Calculated properties

At the PET-OMat-S (machine-learned potential) level, trigonal Gd2S2Te [P-3m1, #164] shows a formation energy of -1.9 eV/atom.
At the mBEEF level, V2Pt2Se5Te3 [P3m1] (no spin) shows a density of states within about 0.4 eV of the Fermi level of 0.589 states/eV per atom.
At the hybrid DFT (HSE06) level, orthorhombic V5CuC2 [Immm, #71] (constrained to the V5AuC2 lattice) shows a density of states within about 0.2 eV of the Fermi level of 0.363 states/eV per atom.
At the hybrid DFT (HSE06) level, tetragonal AmOCl [P4/nmm, #129] (remark: doubtful) shows a calculated band gap of 2.3 eV.
According to SCAN+rVV10, trigonal Hf2ZrSe4Te2 [P-3m1, #164] has a density of states within about 0.2 eV of the Fermi level of 0.147 states/eV per atom.
According to DFT (r2SCAN), monoclinic Rb3NbSe3Te [Cm, #8] (Cm-ordered, unlike-pair fraction 53%) has an energy relative to the R3m order of -0.001 meV/atom.
According to PET-OMat-S+D3(BJ) (machine-learned potential), C2H6N10O2 [P-1] (at 6 GPa) (remark: doubtful: it relaxed to a cell whose proportions differ from the given one's by over 8%) has a lowest optical phonon at the zone centre (negative if imaginary) of 81.77 cm⁻¹.
At the DFT-PBEsol level, trigonal Ti5Ni2Si2Ge2 [P3m1, #156] shows a formation energy of -0.4 eV/atom.
According to LDA (VWN), tetragonal NiAuCuIn [P4222, #93] has a density of states within about 0.4 eV of the Fermi level of 0.427 states/eV per atom.
At the DFT-PBEsol level, tetragonal WFe2Pt [I-4m2, #119] shows a lowest optical phonon at the zone centre (negative if imaginary) of 150.3 cm⁻¹.
At the BEEF-vdW level, tetragonal CrNi5Cu2 [I4/mmm, #139] shows a calculated band gap of 0.0 eV.
According to LAK, tetragonal Ti4N5 [I4/m, #87] has a reflectance at 589 nm of 37.53 %, a refractive index at 589 nm of 3.731, an extinction coefficient at 589 nm of 1.229, a refractive index at 193 nm of 2.204 and an extinction coefficient at 193 nm of 1.891.
According to r2SCAN+rVV10, RuNb3C2N2 [P3m1] has a volume of 11 Å³/atom.
At the MACE-MPA-0+D3(BJ) (machine-learned potential) level, C3H3BrN2Se3 [P21/m] (remark: doubtful: it relaxed to a cell whose proportions differ from the given one's by over 8%) shows a lowest optical phonon at the zone centre (negative if imaginary) of 22.98 cm⁻¹.
At the DFT (r2SCAN) level, Ta2PdSb3 [P-4m2] (on the lattice of Hf2PdSb3) shows a bulk modulus of 94 GPa.
According to r2SCAN+D4, hexagonal NaCdCO3F [P-6m2, #187] has a calculated smallest direct gap of 2.935 eV.
According to DFT-PBEsol, CaS2 [Pna21] has a volume of 22 Å³/atom.
According to hybrid DFT (HSE06), ilmenite-type ZnSiO3 [R-3, #148] (+1.2% [0001] uniaxial strain) has a lattice constant a of 4.740 Å, a lattice constant c of 14.00 Å, a density of 5.174 g/cm³, a mean distance to the nearest neighbour of 1.814 Å, a shortest distance from Si to its first shell of neighbours of 1.772 Å and a longest distance from Si to its first shell of neighbours of 1.806 Å. In the lab, unstrained ZnSiO3 (ilmenite, R-3) shows a = 4.746, c = 13.757 Å and a density of 5.253 g/cm³ (X-ray density, powder X-ray diffraction).
According to hybrid DFT (HSE06), Rb2TeCl4Br2 [I4/mmm] (-0.8% uniaxial strain along [110]) has a lattice constant a of 7.494 Å, a lattice constant c of 10.71 Å, a density of 3.315 g/cm³, a mean distance to the nearest neighbour of 2.839 Å, a shortest distance from Te to its first shell of neighbours of 2.531 Å and a longest distance from Te to its first shell of neighbours of 2.698 Å.
At the PBEsol+D3 level, Cu4AlGa2BS8 [C2] (-1.5% biaxial strain in the (001) plane) shows a calculated band gap of 1.4 eV.
At the r2SCAN+rVV10 level, orthorhombic SnPSe [Pnna, #52] (-3% (001) biaxial strain) shows a calculated smallest direct gap of 1.849 eV.
According to GW (G0W0 from r2SCAN), trigonal In5AlP5As [P3m1, #156] (constrained to the In5AlP5Sb lattice) has a calculated smallest direct gap of 0.947 eV.
According to hybrid DFT (HSE06), AgBC4P4 [P-43m] has a calculated smallest direct gap of 4.126 eV and a median energy of the optical transitions of 6.053 eV.
At the DFT-PBEsol level, Ca3MgB16 [Pm] shows a density of states within about 0.4 eV of the Fermi level of 0.028 states/eV per atom.
At the DFT-PBEsol level, tetragonal Hf2V2SiGe [I4mm, #107] shows a volume of 16 Å³/atom.
At the hybrid DFT (HSE06) level, antiperovskite Li3SeH (-0.5% (111) biaxial strain) shows a volume of 12 Å³/atom.
According to DFT-PBEsol, tetragonal Y2AsSb [P4/mmm, #123] has a calculated band gap of 0.0 eV.
According to HISS, orthorhombic FeSnPb [Ima2, #46] (spins antiparallel between neighbouring (100) planes) has a volume of 23 Å³/atom.
According to DFT (r2SCAN), rhombohedral Cu2In2SnSb [R3m, #160] (remark: doubtful) has a density of states within about 0.2 eV of the Fermi level of 0.314 states/eV per atom.
At the DFT-PBEsol level, PtCoCu6 [P4/mmm] (+1.6% biaxial strain in the (001) plane) shows a net magnetic moment of 0.2 μB/atom.
At the DFT (LDA) level, trigonal GaAlNSb [P3m1, #156] shows a formation energy of -0.2 eV/atom.
According to DFT (r2SCAN), half-Heusler YNiSb (+1.6% (001) biaxial strain) has an energy relative to the unstrained cell of 7.227 meV/atom and a mean in-plane stress, positive in tension of 3.407 GPa.